DFT results

r²SCAN predicts that monoclinic WAlSe4 (C2/m, monoclinic) has a calculated bandgap energy of 0.00 eV.
LDA gives orthorhombic Rh2Pt7 (Fmmm, orthorhombic) (lattice parameters set to Co2Pt7 values) an electronic density of states near the Fermi level (within about 0.2 eV) of 1.785 states/eV per atom.
TASK gives rhombohedral CoTiCl6 (R-3, rhombohedral) a reciprocal of the direction-averaged inverse hole effective mass of 2.782 m_0 and a largest atomic spin magnetic moment of 2.656 μB.
r²SCAN predicts that hexagonal InAlS3 (P63/mmc, hexagonal) has a reciprocal of the direction-averaged inverse hole effective mass of 0.880 m_0.